Computed values

- oxygen at a Σ = 17 (410)[001] symmetrical tilt boundary in an fcc copper bicrystal, most stable site, one solute atom per 0.79 nm²: r2SCAN smallest O-Cu spacing around the O solute 1.95 Å, atoms-in-molecules (AIM) charge of the O solute atom -1.16 e, O solute Voronoi volume 8.8 Å3